{"formula": "BaCaSb4", "sg": "Pm, no. 6", "case": "(100)-plane biaxial strain: -2%", "xc": "PET-OMAD-S (machine-learned potential)", "ΔE vs. the undeformed cell [meV/atom]": 4.758, "mean in-plane stress σ∥ (positive = tensile) [GPa]": -1.222}
{"formula": "stannite Cu2HgSnSe4", "sg": "I-42m, no. 121", "case": "+1.5% [001]/[110] shear strain", "xc": "MACE-MPA-0+D3(BJ) (machine-learned potential)", "ΔE vs. the undeformed cell [meV/atom]": 0.399, "shear stress τ [GPa]": 0.352}
{"formula": "Mn2NiS2Se", "sg": "P3m1", "case": "+2% biaxial strain in the (11-20) plane", "xc": "PET-OMat-S (machine-learned potential)", "ΔE vs. the undeformed cell [meV/atom]": 4.667, "mean in-plane stress σ∥ (positive = tensile) [GPa]": 2.392}
{"formula": "Y6ScGaN8", "sg": "P2/m, no. 10", "case": "(001)-plane biaxial strain: +2.4%", "xc": "PET-OMAD-S (machine-learned potential)", "ΔE vs. the undeformed cell [meV/atom]": 16.80, "mean in-plane stress σ∥ (positive = tensile) [GPa]": 8.108}
{"formula": "α-quartz silicon(IV) oxide", "case": "under uniaxial strain of +1.5% in the [1-100] direction", "xc": "non-SCC DFTB (tight binding)", "ΔE vs. the undeformed cell [meV/atom]": 0.537, "applied uniaxial stress (σ > 0 for tension) [GPa]": 0.947}
{"formula": "CdZn4S5", "sg": "P3m1, no. 156", "case": "+2% equibiaxial strain in (0001), other strain components zero", "xc": "SevenNet-l3i5+D3(BJ) (machine-learned potential)", "ΔE vs. the undeformed cell [meV/atom]": 7.838, "mean in-plane stress σ∥ (positive = tensile) [GPa]": 2.918}
{"formula": "Ti2ZrSnO8", "sg": "I-4, no. 82", "case": "under uniaxial strain of -1.2% in the [001] direction", "xc": "GGA-PBEsol", "ΔE vs. the undeformed cell [meV/atom]": 1.201, "applied uniaxial stress (σ > 0 for tension) [GPa]": -2.678}
{"formula": "SnGe", "sg": "C2/m", "case": "+4.5% biaxial strain in the (010) plane, other dimensions held", "xc": "PET-OMat-S (machine-learned potential)", "ΔE vs. the undeformed cell [meV/atom]": 30.42, "mean in-plane stress σ∥ (positive = tensile) [GPa]": 3.337}
{"formula": "Mg3H4O5", "sg": "P-3m1, no. 164", "case": "under uniaxial strain of +2% in the [1-100] direction", "xc": "SevenNet-l3i5+D3(BJ) (machine-learned potential)", "ΔE vs. the undeformed cell [meV/atom]": 1.601, "applied uniaxial stress (σ > 0 for tension) [GPa]": 3.105}
{"formula": "HfZrSe4", "sg": "P-3m1, no. 164", "case": "(0001)-plane biaxial strain: +2.25%", "xc": "PET-OMat-S+D3(BJ) (machine-learned potential)", "ΔE vs. the undeformed cell [meV/atom]": 10.01, "mean in-plane stress σ∥ (positive = tensile) [GPa]": 2.821}
{"formula": "NiIn2SnO6", "sg": "P-6m2, no. 187", "case": "(0001)-plane biaxial strain: +1.2%", "xc": "PET-OMat-S (machine-learned potential)", "ΔE vs. the undeformed cell [meV/atom]": 2.928, "mean in-plane stress σ∥ (positive = tensile) [GPa]": 2.913}
{"formula": "Mg7ZnO8", "sg": "P2/m, no. 10", "case": "(010)-plane biaxial strain: -1.5%", "xc": "rigid-ion Morse (force field)", "ΔE vs. the undeformed cell [meV/atom]": 4.717, "mean in-plane stress σ∥ (positive = tensile) [GPa]": -5.427}